Computed values

Q: What does PBEsol give for tetragonal ordered Sn₀.₅Si₀.₅O₂ [I4₁md] (on the lattice of GeSiO4)?
A: The nearest-neighbor distance averaged over all atoms is 1.737 Å and the average of the 6 shortest interatomic distances from the Sn site is 1.939 Å.

Task: estimate the PBEsol result for ferroelectric lithium niobate [R3c] (-1.5% biaxial strain in the (10-10) plane, other dimensions held).
Answer: nearest-neighbor distance averaged over all atoms 1.904 Å, shortest Li–neighbor distance in the first coordination shell 1.999 Å and d_max from Li to its first coordination shell 2.229 Å

Task: estimate the r²SCAN result for hexagonal RuZrSi [P6̄2m] (+3% biaxial strain in the (11-20) plane, other dimensions held).
Answer: nearest-neighbor distance averaged over all atoms 2.622 Å, shortest Zr–neighbor distance in the first coordination shell 2.784 Å and d_max from Zr to its first coordination shell 3.138 Å

Task: estimate the PBE result for tetragonal NiRuGdSi₂ [I4̄m2] (+2.25% uniaxial strain along [001], other dimensions held).
Answer: nearest-neighbor distance averaged over all atoms 2.517 Å, shortest Si–neighbor distance in the first coordination shell 2.372 Å and d_max from Si to its first coordination shell 2.575 Å

Q: What does PBE give for rhombohedral Zr₃O [R32] (+2.25% shear strain between [0001] and [1-100])?
A: The nearest-neighbor distance averaged over all atoms is 2.268 Å, the shortest O–neighbor distance in the first coordination shell is 2.256 Å and the d_max from O to its first coordination shell is 2.300 Å.

Task: estimate the PBE result for 1H-CaAlSi [P-6m2] (+1.5% biaxial strain in the (0001) plane, other dimensions held).
Answer: nearest-neighbor distance averaged over all atoms 2.741 Å, shortest Ca–neighbor distance in the first coordination shell 3.294 Å and d_max from Ca to its first coordination shell 3.294 Å

Q: What does r²SCAN give for monoclinic Ru₃ZrSi₂Ge₂ [Pm] (on the lattice of ZrPt3Si2Ge2)?
A: The nearest-neighbor distance averaged over all atoms is 2.494 Å and the Ru-site bond distance averaged over the first neighbor shell is 2.705 Å.

Task: estimate the PBEsol result for a nanosheet of TiSSe.
Answer: nearest-neighbor distance averaged over all atoms 2.458 Å, distance between the outermost atomic planes 3.107 Å, a-axis length 3.360 Å and average of the 6 shortest interatomic distances from the Ti site 2.488 Å

Task: estimate the PBEsol result for a nanosheet of TaZrHfSe₆ (+1.5% biaxial strain in its plane).
Answer: nearest-neighbor distance averaged over all atoms 2.624 Å, distance between the outermost atomic planes 3.206 Å, shortest Ta–neighbor distance in the first coordination shell 2.584 Å and d_max from Ta to its first coordination shell 2.611 Å

Task: estimate the LDA result for monoclinic V₂MnCrO₈ [C2/m] (+1% biaxial strain in the (001) plane, other dimensions held).
Answer: nearest-neighbor distance averaged over all atoms 1.740 Å, shortest Cr–neighbor distance in the first coordination shell 1.890 Å and d_max from Cr to its first coordination shell 1.953 Å

Q: What does PBE give for a nanosheet of Fe₂SbPSe₆?
A: The nearest-neighbor distance averaged over all atoms is 2.353 Å, the distance between the outermost atomic planes is 3.371 Å, the a-axis length is 6.329 Å and the average of the 6 shortest interatomic distances from the Fe site is 2.430 Å.

Task: estimate the r²SCAN result for orthorhombic copper silver selenide (AgCuSe) [Cmcm] (+5.4% shear strain between [001] and [100]).
Answer: nearest-neighbor distance averaged over all atoms 2.440 Å, shortest Se–neighbor distance in the first coordination shell 2.380 Å and d_max from Se to its first coordination shell 2.560 Å

Task: estimate the PBEsol result for trigonal magnesium germanium nitride (MgGeN₂) [P3m1] (+6.75% shear strain between [1-100] and [0001]).
Answer: nearest-neighbor distance averaged over all atoms 1.871 Å, shortest Mg–neighbor distance in the first coordination shell 1.979 Å and d_max from Mg to its first coordination shell 2.152 Å

Task: estimate the PBE result for rhombohedral Bi₂Au₄Ba [R3̄m] (+2% biaxial strain in the (0001) plane, other dimensions held).
Answer: nearest-neighbor distance averaged over all atoms 3.030 Å, shortest Bi–neighbor distance in the first coordination shell 2.911 Å and d_max from Bi to its first coordination shell 3.008 Å

Q: What does LDA give for a nanosheet of HfSSe?
A: The nearest-neighbor distance averaged over all atoms is 2.543 Å, the distance between the outermost atomic planes is 3.184 Å, the a-axis length is 3.625 Å, the b-axis lattice constant is 6.258 Å and the average of the 6 shortest interatomic distances from the Hf site is 2.573 Å.

Q: What does r²SCAN give for orthorhombic Pt₂PbO₃ [Cmmm] (on the lattice of PbPd2O3)?
A: The nearest-neighbor distance averaged over all atoms is 2.116 Å and the average of the 4 shortest interatomic distances from the Pt site is 2.021 Å.

Task: estimate the PBE result for tetragonal Al₂CuIr [P4/mmm] (-3% biaxial strain in the (100) plane, other dimensions held).
Answer: nearest-neighbor distance averaged over all atoms 2.538 Å, shortest Ir–neighbor distance in the first coordination shell 2.571 Å and d_max from Ir to its first coordination shell 2.571 Å

Task: estimate the PBEsol result for NiO [P42/mmc] (on the lattice of CuO).
Answer: nearest-neighbor distance averaged over all atoms 1.930 Å and average of the 4 shortest interatomic distances from the Ni site 1.930 Å

Q: What does PBEsol give for tetragonal SnTiPbSrO₆ [P4mm] (on the lattice of BaSrTiSnO6)?
A: The nearest-neighbor distance averaged over all atoms is 2.107 Å and the average of the 12 shortest interatomic distances from the Pb site is 2.902 Å.

Task: estimate the r²SCAN result for trigonal ordered In₀.₃₇₅Sc₀.₆₂₅N [P3m1] (on the lattice of In3Ga5N8).
Answer: nearest-neighbor distance averaged over all atoms 2.027 Å and average of the 4 shortest interatomic distances from the Sc site 2.016 Å

Q: What does PBEsol give for hexagonal hafnium phosphide (HfP) [P6₃/mmc] (on the lattice of TiP)?
A: The nearest-neighbor distance averaged over all atoms is 2.441 Å and the average of the 6 shortest interatomic distances from the Hf site is 2.470 Å.

Task: estimate the PBE result for 8H-silicon carbide [P6₃mc] (+1.6% biaxial strain in the (0001) plane, other dimensions held).
Answer: nearest-neighbor distance averaged over all atoms 1.909 Å, shortest Si–neighbor distance in the first coordination shell 1.907 Å and d_max from Si to its first coordination shell 1.924 Å

Q: What does PBEsol give for orthorhombic AlCuMn₂ [Pmmm] (+2.25% shear strain between [010] and [100])?
A: The nearest-neighbor distance averaged over all atoms is 2.549 Å, the shortest Cu–neighbor distance in the first coordination shell is 2.542 Å and the d_max from Cu to its first coordination shell is 2.679 Å.

Q: What does PBE give for a nanosheet of NiSb₂Te₄ (+1% biaxial strain in its plane)?
A: The nearest-neighbor distance averaged over all atoms is 2.874 Å, the distance between the outermost atomic planes is 10.40 Å, the shortest Sb–neighbor distance in the first coordination shell is 2.983 Å and the d_max from Sb to its first coordination shell is 3.212 Å.

Task: estimate the PBE result for rhombohedral Al₂YLaO₆ [R32] (+2% biaxial strain in the (0001) plane, other dimensions held).
Answer: nearest-neighbor distance averaged over all atoms 2.031 Å, shortest La–neighbor distance in the first coordination shell 2.429 Å and d_max from La to its first coordination shell 2.429 Å

Q: What does PBE give for orthorhombic ZnMgBa₄As₄ [I222] (-2.25% biaxial strain in the (001) plane, other dimensions held)?
A: The nearest-neighbor distance averaged over all atoms is 2.894 Å, the shortest As–neighbor distance in the first coordination shell is 2.612 Å and the d_max from As to its first coordination shell is 2.660 Å.

Task: estimate the r²SCAN result for a nanosheet of bismuth sulfide (Bi₂S₃).
Answer: nearest-neighbor distance averaged over all atoms 2.781 Å, distance between the outermost atomic planes 6.608 Å, a-axis length 4.028 Å and S-site bond distance averaged over the first neighbor shell 2.858 Å

Q: What does PBE+D3(BJ) give for Mo3WSe8 [Pmm2] (+1.5% biaxial strain in the (010) plane, other dimensions held)?
A: The nearest-neighbor distance averaged over all atoms is 2.538 Å, the shortest Se–neighbor distance in the first coordination shell is 2.536 Å and the d_max from Se to its first coordination shell is 2.543 Å.

Task: estimate the PBEsol result for FeCo2Ga [Cmmm] (+3% biaxial strain in the (001) plane, other dimensions held).
Answer: nearest-neighbor distance averaged over all atoms 2.478 Å, shortest Fe–neighbor distance in the first coordination shell 2.463 Å and d_max from Fe to its first coordination shell 2.505 Å

Task: estimate the PBEsol result for orthorhombic TiZrHfN₃ [Imm2] (+1.5% biaxial strain in the (001) plane, other dimensions held).
Answer: nearest-neighbor distance averaged over all atoms 2.208 Å, shortest Zr–neighbor distance in the first coordination shell 2.250 Å and d_max from Zr to its first coordination shell 2.292 Å

Task: estimate the PBEsol result for cubic Cr₂TlKF₆ [Fm3̄m] (+3% biaxial strain in the (001) plane, other dimensions held).
Answer: nearest-neighbor distance averaged over all atoms 2.275 Å, shortest K–neighbor distance in the first coordination shell 2.974 Å and d_max from K to its first coordination shell 3.024 Å

Task: estimate the PBE result for GeCSi10 [Cm] (+3.38% shear strain between [010] and [001]).
Answer: nearest-neighbor distance averaged over all atoms 2.219 Å, shortest Ge–neighbor distance in the first coordination shell 2.208 Å and d_max from Ge to its first coordination shell 2.454 Å